Computed values

- IrGe on InGaAs2(110): r2SCAN γ_int 0.815 J m⁻²
- Pm-3m TbZn(100) on R-3m BaTiF6(11-20): r2SCAN+rVV10 with HSE06 band edges (remark: this method failed a lab check: a barrier's change between two metals on one substrate; 4f levels left out) φBn 0.397 eV, φBp 6.24 eV
- W(110) (Im-3m)/Bi2MoO6(100) (Pca21) junction: r2SCAN+rVV10 (remark: this method failed a lab check: work of separation) interface separation energy 2.87 J m⁻²
- Im-3m Nb(100) on Pm-3m LaAlO3(100), fit 2: r2SCAN+rVV10 shortest nearest-neighbor distance across the interface 2.15 Å, interface dipole potential 1.53 eV
- InTe(111) (Fm-3m)/Sb(0001) (R-3m) junction: r2SCAN+rVV10 interface separation energy 0.774 J m⁻², shortest nearest-neighbor distance across the interface 3.18 Å, work function of InTe minus that of Sb -0.185 eV
- AlAs0.8125Sb0.1875/Al0.25Ga0.75As0.5625Sb0.4375 on GaAs(001): HSE06 + SOC conduction band offset of Al0.25Ga0.75As0.5625Sb0.4375 with respect to AlAs0.8125Sb0.1875 0.271 eV, valence band offset of AlAs0.8125Sb0.1875 with respect to Al0.25Ga0.75As0.5625Sb0.4375 -0.679 eV, calculated Eg(AlAs0.8125Sb0.1875) 1.54 eV, calculated Eg(Al0.25Ga0.75As0.5625Sb0.4375) 1.13 eV
- TiN(100) (Fm-3m)/Nb2Se(001) (C2/m) junction: r2SCAN+rVV10 interface separation energy 1.16 J m⁻², shortest nearest-neighbor distance across the interface 2.28 Å, work function of TiN minus that of Nb2Se -0.746 eV
- MgF2(110) (P42/mnm) deposited on Sr4As2O(110) (I4/mmm): r2SCAN+rVV10 with HSE06 band edges valence band offset of MgF2 with respect to Sr4As2O -7.09 eV, conduction band offset of MgF2 with respect to Sr4As2O 0.798 eV
- GdNbO4(010) (C2/c)/4H SiC(11-20) junction: r2SCAN+rVV10 interface separation energy 2.92 J m⁻², shortest nearest-neighbor distance across the interface 1.69 Å, interface dipole potential -1.11 eV
- TiN(001) in contact with LaOBr(001) (matlockite structure): r2SCAN+rVV10 (remark: this method failed a lab check: a work of adhesion's change between two substrates) work of interfacial separation per unit area 0.360 J m⁻², adhesion energy Wad (capped at twice the metal's surface energy) 0.363 J m⁻², wetting angle 143 deg
- Mg(10-11) (P63/mmc)/Ag2SO4(011) (Fddd) Schottky contact: r2SCAN+rVV10 with HSE06 band edges (remark: this method failed a lab check: a barrier's change between two metals on one substrate) φBn 0.198 eV, φBp 2.96 eV
- InF3(10-14) (R-3c)/Ba2HfS4(001) (I4/mmm) junction: r2SCAN+rVV10 interface separation energy 1.27 J m⁻², shortest nearest-neighbor distance across the interface 2.44 Å, interface dipole potential 2.46 eV
- monolayer CdBr2 stacked on monolayer BiTeCl: HSE06 with r2SCAN's spin-orbit shift calculated Eg(BiTeCl) 1.54 eV, calculated Eg(CdBr2) 4.38 eV
- PtAs2(100) (Pa-3)/HfS2(0001) (P-3m1) junction: r2SCAN+rVV10 interface separation energy 0.286 J m⁻², shortest nearest-neighbor distance across the interface 2.73 Å, interface dipole potential -0.228 eV
- Ca6N3ClF2 (P-3m1): r2SCAN net magnetization 0.00 μ_B/atom
- Al2O3(100) (C2/m) deposited on InGaAs2(001) (P-4m2) [zincblende (100)]: r2SCAN+rVV10 with HSE06 band edges valence band offset of Al2O3 with respect to InGaAs2 -3.82 eV, conduction band offset of Al2O3 with respect to InGaAs2 2.25 eV
- AuSn(10-11) (P63/mmc)/TaN(100) (Fm-3m) junction: r2SCAN+rVV10 interface separation energy 1.77 J m⁻², shortest nearest-neighbor distance across the interface 2.88 Å, work function of AuSn minus that of TaN 1.25 eV
- I41/amd Sn(100) on P-4m2 AlInP2(100) [zincblende (110)]: r2SCAN+rVV10 (remark: this method failed a lab check: work of separation) interface separation energy 0.807 J m⁻²
- Fm-3m Co2MnSn(100) on Fm-3m Cu(100), fit 3: r2SCAN+rVV10 interface separation energy 3.24 J m⁻², shortest nearest-neighbor distance across the interface 2.32 Å, work function of Co2MnSn minus that of Cu -0.268 eV
- Pnma ZrGe(010) on R-3m Bi2Se3(0001): r2SCAN+rVV10 (remark: this method failed a lab check: work of separation) interface separation energy 1.16 J m⁻²
- Ta2Ni(211) (I4/mcm)/InSb(110) (F-43m) Schottky contact: r2SCAN+rVV10 with HSE06 band edges (remark: this method failed a lab check: a barrier's change between two metals on one substrate) φBn -0.240 eV, φBp 0.329 eV
- NiAl(111) (Pm-3m)/Cu(110) (Fm-3m) junction, coincidence cell 4: r2SCAN+rVV10 interface separation energy 3.78 J m⁻², shortest nearest-neighbor distance across the interface 2.32 Å, work function of NiAl minus that of Cu -0.121 eV
- CrB(111) (Cmcm)/Ga2Se3(010) (Cc) Schottky contact: r2SCAN+rVV10 with HSE06 band edges (remark: this method failed a lab check: a barrier's change between two metals on one substrate) φBn 0.695 eV, φBp 1.36 eV
- cubic Ti3Al2O (titanium aluminum oxide) (P4132): r2SCAN net magnetization 0.00 μ_B/atom
- InSe(0001) (P-6m2) deposited on BaAgP(0001) (P63/mmc): r2SCAN+rVV10 with HSE06 band edges valence band offset of InSe with respect to BaAgP -1.62 eV, conduction band offset of InSe with respect to BaAgP -1.25 eV
- Fm-3m Al(111) on R-3 In6WO12(0001): r2SCAN+rVV10 (remark: this method failed a lab check: work of separation) interface separation energy 1.42 J m⁻²
- Al(111) (Fm-3m)/BaMg2Sb2(0001) (P-3m1) Schottky contact, coincidence cell 3: r2SCAN+rVV10 with HSE06 band edges (remark: this method failed a lab check: a barrier's change between two metals on one substrate) φBn 0.512 eV, φBp 0.654 eV
- F-43m ZrCoBi(110) on R3m KNO3(11-20): r2SCAN+rVV10 interface separation energy 2.02 J m⁻², shortest nearest-neighbor distance across the interface 1.87 Å, interface dipole potential 0.768 eV
- Ti9Se2(010) (Pbam)/Cu(111) (Fm-3m) junction, coincidence cell 3: r2SCAN+rVV10 interface separation energy 2.36 J m⁻², shortest nearest-neighbor distance across the interface 2.39 Å, work function of Ti9Se2 minus that of Cu -0.911 eV
- ZnSc3N2 (P63/mmc): r2SCAN largest local moment 0.03 Bohr magnetons, magnetisation μ0M 0.02 T, absolute spin polarisation at the Fermi level 27 %
- cubic double perovskite Ba2ScTaO6: r2SCAN volumetric mass density 7.09 g/cm³, E_hull (compound itself excluded from the hull) -103 meV/atom, cohesive energy per atom 6.81 eV/atom
- PtP2(100) (Pa-3)/GaAs(100) (F-43m) junction: r2SCAN+rVV10 shortest nearest-neighbor distance across the interface 2.35 Å, interface dipole potential 0.286 eV